compound, symmetry, system, method, remark, result
GaAs, F-43m, "C on As's site at the As core of the Frank partial of vacancy type, b = 1/3⟨111⟩, line direction ⟨110⟩, stacking fault on (111), lowest-energy core structure found, one defect per 16.0 Å of dislocation line", dielectric-dependent r2SCAN hybrid on r2SCAN geometries, "the same calculation in r2SCAN missed its lab check in Si; includes the potential of a charged line, which depends on the cell", binding energy to the dislocation in charge state -1 (positive = attractive) 0.58 eV
InP, F-43m, "Ti on In's site at the In core of the 30° Shockley partial, Burgers vector 1/6⟨112⟩, line along ⟨110⟩, glide plane (111), core structure: glide set, with its core atoms paired along the line, one defect per 16.7 Å of line", HSE06 on r2SCAN geometries, the same calculation in r2SCAN missed its lab check in Si, binding energy to the dislocation (positive = attractive) at a Fermi level 0.83 eV above the VBM 0.26 eV; binding energy to the dislocation (positive = attractive) at a Fermi level 1.33 eV above the VBM 0.23 eV
SiC, P63mc, "interstitial Li at the C core of the Frank partial of vacancy type, 4H polytype, Burgers vector 1/4[0001], line along ⟨11-20⟩, fault plane (0001), lowest core structure found, one defect per 12.3 Å of line", r2SCAN, this method missed its lab check in Si, "defect–dislocation binding energy at midgap E_F, q = 0 at the core and q = +1 in the bulk, positive for attraction 1.72 eV; binding energy to the dislocation in charge state +1 (positive = attractive) 1.27 eV"
C, Fd-3m, "interstitial Li at the 90° Shockley partial, Burgers vector 1/6⟨112⟩, line along ⟨110⟩, glide plane (111), core structure: glide set, with the double-period reconstruction, one defect per 10.1 Å of line", HSE06 on r2SCAN geometries, the same calculation in r2SCAN missed its lab check in Si, binding energy to the dislocation in charge state +1 (positive = attractive) 2.40 eV
GaSb, F-43m, "Ge on Sb's site at the Sb core of the 30° Shockley partial, Burgers vector 1/6⟨112⟩, line along ⟨110⟩, glide plane (111), core structure: glide set, with its core atoms paired along the line, one defect per 17.3 Å of line", r2SCAN, "this method missed its lab check in Si; includes the potential of a charged line, which depends on the cell", binding energy to the dislocation (positive = attractive) at a Fermi level 0.09 eV above the VBM 0.25 eV; binding energy to the dislocation (positive = attractive) at a Fermi level 0.36 eV above the VBM 0.25 eV
AlSb, F-43m, "Ge on Al's site at the Al core of the 30° Shockley partial, Burgers vector 1/6⟨112⟩, line along ⟨110⟩, glide plane (111), core structure: glide set, with its core atoms paired along the line, one defect per 17.5 Å of line", r2SCAN, "this method missed its lab check in Si; includes the potential of a charged line, which depends on the cell", binding energy to the dislocation (positive = attractive) at a Fermi level 0.14 eV above the VBM 0.92 eV; binding energy to the dislocation (positive = attractive) at a Fermi level 1 eV above the VBM 0.87 eV
Si, Fd-3m, "Zr on Si's site at the perfect 60° dislocation, Burgers vector 1/2⟨110⟩, line along ⟨110⟩, glide plane (111), core structure: glide set, with a 5/7 ring and its core atoms paired along the line, one defect per 15.4 Å of line", HSE06 on r2SCAN geometries, the same calculation in r2SCAN missed its lab check, binding energy to the dislocation in charge state 0 (positive = attractive) 1.69 eV
Ag, Fm-3m, "Mo on Ag's site at the 1/2⟨110⟩ edge dislocation, Burgers vector 1/2⟨110⟩, line along ⟨112⟩, glide plane (111), one defect per 9.9 Å of line", r2SCAN on PBEsol geometries, "this method missed its lab check; only the best place tried, as it's hardly bound or is repelled", "E_b to the dislocation, positive if attractive -0.06 eV"
AlAs, F-43m, "S on As's site at the Al core of the 90° Shockley partial, Burgers vector 1/6⟨112⟩, line along ⟨110⟩, glide plane (111), core structure: glide set, with the double-period reconstruction, one defect per 16.1 Å of line", dielectric-dependent r2SCAN hybrid on r2SCAN geometries, "the same calculation in r2SCAN missed its lab check in Si; includes the potential of a charged line, which depends on the cell", binding energy to the dislocation in charge state +1 (positive = attractive) 0.70 eV
ZnS, F-43m, "S on Zn's site at the Zn core of the 30° Shockley partial, Burgers vector 1/6⟨112⟩, line along ⟨110⟩, glide plane (111), core structure: glide set, unreconstructed, one defect per 15.2 Å of line", r2SCAN, "this method missed its lab check in Si; includes the potential of a charged line, which depends on the cell", "defect–dislocation binding energy at midgap E_F, q = -2 at the core and q = 0 in the bulk, positive for attraction 2.71 eV; binding energy to the dislocation in charge state -1 (positive = attractive) 2.37 eV; binding energy to the dislocation in charge state -2 (positive = attractive) 3.32 eV"
BN, F-43m, "Ti on B's site at the perfect screw dislocation, Burgers vector 1/2⟨110⟩, line along ⟨110⟩, lowest-energy core found, one defect per 10.2 Å of dislocation line", HSE06 on r2SCAN geometries, the same calculation in r2SCAN missed its lab check in Si, binding energy to the dislocation (positive = attractive) at a Fermi level 1.71 eV above the VBM 2.32 eV; binding energy to the dislocation (positive = attractive) at a Fermi level 4.51 eV above the VBM 2.62 eV
Nb, Im-3m, "Mg on Nb's site at the 1/2⟨111⟩ screw dislocation, b = 1/2⟨111⟩, line direction ⟨111⟩, defect spacing of 8.5 Å along the line", PBEsol, the same calculation in r2SCAN missed its lab check in other metals, "E_b to the dislocation, positive if attractive 0.04 eV"
Au, Fm-3m, "Mg on Au's site at the 1/2⟨110⟩ 60° dislocation, Burgers vector b = 1/2⟨110⟩, ξ = ⟨110⟩, glide on (111), linear defect density of 1 per 8.7 Å", RPBE on PBEsol geometries, the same calculation in r2SCAN missed its lab check in other metals, "E_b to the dislocation, positive if attractive 0.01 eV"
Co, P6₃/mmc, "Ti on Co's site at the prismatic ⟨a⟩ edge dislocation, b = 1/3⟨11-20⟩, line direction [0001], slip plane (1-100), one defect per 8.2 Å of dislocation line", r2SCAN on RPBE geometries, this method missed its lab check in other metals; this method wrongly puts fcc cobalt below hcp, "E_b to the dislocation, positive if attractive 1.20 eV"
ZnTe, F-43m, "S on Te's site at the perfect screw dislocation, Burgers vector 1/2⟨110⟩, line along ⟨110⟩, lowest-energy core found, one defect per 17.3 Å of dislocation line", HSE06 on r2SCAN geometries, the same calculation in r2SCAN missed its lab check in Si, binding energy to the dislocation (positive = attractive) at a Fermi level 0.13 eV above the VBM 0.47 eV; binding energy to the dislocation (positive = attractive) at a Fermi level 1.84 eV above the VBM 0.25 eV
AlN, P6₃mc, "Ge on Al's site at the threading screw (c-type) dislocation, Burgers vector b = [0001], ξ ∥ [0001], most stable core structure found, defect spacing of 10.0 Å along the dislocation line", r2SCAN, this method missed its lab check in Si, binding energy to the dislocation (positive = attractive) at a Fermi level 1.18 eV above the VBM 0.39 eV; binding energy to the dislocation (positive = attractive) at a Fermi level 3.33 eV above the VBM 2.51 eV
Ge, Fd-3m, "interstitial N at the 90° Shockley partial, Burgers vector 1/6⟨112⟩, line along ⟨110⟩, glide plane (111), core structure: glide set, with the double-period reconstruction, one defect per 16.1 Å of line", dielectric-dependent r2SCAN hybrid on r2SCAN geometries, "the same calculation in r2SCAN missed its lab check in Si; the core shifts or is rebuilt, so it depends on the defects' spacing; an electronic state is unsure", binding energy to the dislocation in charge state -1 (positive = attractive) 1.91 eV
Fe, Im-3m, "Ni on Fe's site at the 1/2⟨111⟩ screw dislocation, b = 1/2⟨111⟩, line direction ⟨111⟩, defect spacing of 7.4 Å along the line", r2SCAN on RPBE geometries, this method missed its lab check; relaxed with another moment than this method's; functionals differ widely in iron, "E_b to the dislocation, positive if attractive -0.16 eV"
GaN, P6₃mc, "interstitial Ni at the perfect basal screw dislocation, Burgers vector 1/3⟨11-20⟩, line along ⟨11-20⟩, core structure: shuffle set, in the middle of a six-membered ring, one defect per 12.7 Å of line", dielectric-dependent r2SCAN hybrid on r2SCAN geometries, the same calculation in r2SCAN missed its lab check in Si, binding energy to the dislocation in charge state +1 (positive = attractive) 2.30 eV